Formula	Symmetry	Method	Fermi-level density of states [per eV per atom]
K2Ag3Br8	C2/m, No. 12	r2SCAN+rVV10	0.48
Y5Sc5Sn6	Amm2, No. 38	DFT-r2SCAN	0.51
SrScBi	I4/mmm, No. 139	r2SCAN+rVV10	0.66
NbV5Sb2	P-4m2, No. 115	DFT-r2SCAN	0.40
Ta2IrSe6	C2/m, No. 12	r2SCAN+rVV10	0.17
VNiPd	Pmmn, No. 59	DFT-r2SCAN	0.68
CaLa2Pd	Cmcm, No. 63	DFT-r2SCAN	0.89
TaWMo	I4mm, No. 107	DFT-r2SCAN	0.36
ScHf4S8	R-3m, No. 166	DFT-r2SCAN	0.30
AgZn2Al3	Cmc21	DFT-r2SCAN	0.21
PtIr5S8	F-43m	DFT-r2SCAN	0.61
Ag3Al5	Cm, No. 8	DFT-r2SCAN	0.22